Calculated properties

compound & symmetry & case & method & remark & result & experiment \\
\hline
tetragonal Y$_2$Ge$_3$N$_4$O$_3$ & P-42$_1$m & - & r2SCAN & - & electron effective mass 0.52 m₀ & - \\
trigonal BaCaPt$_2$Ga$_2$ (11-20) & P-3m1 & film 6.6 angstroms in thickness & vdW-DF & doubtful: it includes the strain energy of another functional's geometry & specific surface energy 0.90 J m-2 & - \\
MgBi2F12 & P-1 & sheet, 1 layer & HSE12s & - & E$_{vac}$ − E$_{VBM}$ 12.85 eV & - \\
WCr4Al & F-43m & Sb substituting for Cr, 1 in 16 & vdW-DF-C09 & doubtful: it includes the strain energy of another functional's geometry & energy of substitution 2.26 eV & - \\
monoclinic HfSn$_3$S$_6$Se$_2$ & C2/m & neutral missing S atom (VS) (next to 3 Sn), 24-atom simulation cell, with respect to the elemental phases & r2SCAN & - & formation energy 1.69 eV & - \\
hexagonal Sc$_{10}$Sb$_3$As$_3$ & P-62m & neutral Sb interstitial (Sb$_{\mathrm{i}}$), 32-atom simulation cell, with respect to the elemental phases & r2SCAN & - & formation energy -1.57 eV & - \\
Ta4Nb2VC7 & R3m & Sn substituting for Ta (site 3 of 4), 8.33% Sn & HSE06 & - & density of electronic states g(E) within roughly 0.4 eV on either side of the Fermi level 0.282 states/eV per atom & - \\
Ti4Nb4Rh & I4/mmm & - & rev-vdW-DF2 & - & density of electronic states g(E) within roughly 0.2 eV on either side of the Fermi level 1.527 states/eV per atom & - \\
trigonal TiMo$_3$Ga$_2$C$_2$ (11-20) & P3m1 & film 7.6 angstroms in thickness & PBEsol & - & work function φ 3.94 eV & - \\
hexagonal BaCeN$_2$ (11-20) & P6$_3$/mmc & film 7.3 angstroms in thickness & HSE06 & - & calculated E$_g$ (direct) 1.302 eV & - \\
orthorhombic LaPtGa$_2$Al (100) & Imm2 & film 8.5 angstroms in thickness & r2SCAN & - & calculated band gap 0.00 eV & - \\
full-Heusler TiRu$_2$Ge (110) & - & film 10.6 angstroms in thickness & r2SCAN & - & work function φ 4.34 eV & - \\
tetragonal AgHg$_2$AlTe$_4$ & I-42m & Pt at the Ag position (PtAg), on 1 of 4 sublattice sites & r2SCAN & - & a-axis length 6.500 Å; lattice parameter c 12.38 Å; mean dopant-site bond length (CN = 4) 2.645 Å; ΔV$_{atom}$/V$_{atom}$ -1.126 % & - \\
AgFeO2 & C2/c & - & PBEsol & - & a-axis length 12.77 Å; lattice parameter b 2.736 Å; lattice parameter c 5.160 Å; density 7.511 g/cm3; average distance from each atom to its closest neighbor 1.967 Å; conventional unit cell angle β 106.2 ° & AgFeO2 (delafossite, R-3m): density = 6.39 g/cm³ (single crystal, Berman balance in toluene) \\
triclinic SrBi$_2$HfS$_5$O & P1 & - & AM05 & doubtful: it includes the strain energy of another functional's geometry & SrBi$_2$HfO$_6$–SrBi$_2$HfS$_6$ mixing energy (R3 endmembers as reference) -0.750 meV/atom & - \\
TiCo2Al & Imm2 & (100) surface, 6.2 Å film & PET-OMat-S (machine-learned potential) & - & specific surface energy 2.31 J m-2 & - \\
ZrSnSe4 & Cmc21 & Br substituting for Se (site 4 of 4), 1 in 24 & rVV10 & - & energy of substitution -0.69 eV & - \\
monoclinic CsLiPbSe$_2$ & C2/m & - & r2SCAN & - & heat of formation -1.11 eV atom⁻¹ & - \\
tetragonal Ca$_4$GaSb & P4/mmm & neutral missing Ca atom (VCa), supercell of 24 atoms & r²SCAN+SOC & - & density of electronic states g(E) within roughly 0.4 eV on either side of the Fermi level 0.535 states/eV per atom & - \\
orthorhombic Mg$_2$Pb$_4$S$_5$Se & Pmm2 & neutral missing S atom (VS) (site 2 of 5), 24-atom simulation cell, with respect to the elemental phases & HSE06 & - & formation energy 2.54 eV & - \\
monoclinic HfTiS$_4$ & C2/m & - & SCAN+rVV10 & doubtful & electron effective mass 0.58 m₀ & - \\
BaSrAu4 & Immm & (100) surface, 4.7 Å film & PBEsol & doubtful & work function φ 3.64 eV & - \\
monoclinic MgCdI$_4$ & P2/m & - & SevenNet-0+D3(BJ) (machine-learned potential) & - & bulk modulus B$_0$ 17 GPa & - \\
Cu3Au-type Pd$_3$Sn (311) & - & film 4.8 angstroms in thickness & EV93 & - & work function φ 4.04 eV & - \\